First-principles data

With r²SCAN molecular dynamics, we obtain for the recoil ejection of HfF from the surface of initially bare amorphous HfO2 surface with O replaced by 2 F (10.0 per nm²) (single trajectory, E_recoil = 18.36 eV, HfF with its bridging ligands kicked collectively along the outward normal, 3 Hf–O + 2 Hf–F + 1 F–Hf bonds to the surface, Hf depth 3.39 Å below the top atom, cell area 1.19 nm², 0 K, leaving fragment = kicked atoms + ligands still attached − any lost) (remark: may be off, as the trajectory didn't conserve energy well; a learned potential made the glass) a m_sph of the departing fragment at t = 13.82 fs of 0.00 μB, a m_sph of the departing fragment at t = 25.42 fs of 0.00 μB, a m_sph of the departing fragment at t = 41.31 fs of 0.00 μB, a m_sph of the departing fragment at t = 60.59 fs of 0.00 μB, a m_sph of the departing fragment at t = 80.94 fs of 0.00 μB and a m_sph of the departing fragment at t = 102.47 fs of 0.00 μB.